First-principles data

PBEsol gives F in an interstitial site of the Σ3 (112)[1-10] symmetrical tilt boundary in CsCl-structured IrAl (0.88 nm² per solute atom) (remark: not checked against measurements) an energy of the solute at its most stable segregation site minus that at an interstitial site in bulk IrAl of -2.03 eV. transition-state theory on HSE06-D3(BJ)//r2SCAN+rVV10 with a ωB97M-V cluster correction predicts that the reaction N-H* + TiCp(NMe2)3 → N-Ti(C5H5)(NMe2)2* + HNMe2 (first ligand exchange) on β-Si3N4(0001) terminated with 6.0 NH2 and 6.0 NH groups per nm² (1.50 nm² supercell) (remark: r2SCAN+rVV10 missed its lab check on barriers) has a log10 surface reaction rate constant (s⁻¹, from the adsorbed state, 100 °C) of -8.9, a log10 surface reaction rate constant (s⁻¹, from the adsorbed state, 200 °C) of -4.5, a log10 surface reaction rate constant (s⁻¹, from the adsorbed state, 300 °C) of -1.6 and a log10 surface reaction rate constant (s⁻¹, from the adsorbed state, 400 °C) of 0.4.